Simulation summary

monoclinic As₂Se₃ (space group C2/m), Mnᵢ by r2SCAN+rVV10 => nearest-neighbour Mn–Se distance, charge state +2 2.64 Å, nearest-neighbour Mn–Se distance, charge state -1 2.39 Å